Formula  Symmetry  Theory  VB1–VB2 splitting in the spin channel of the VBM [eV]
CsVCl3  #194  r2SCAN+U+rVV10  0.00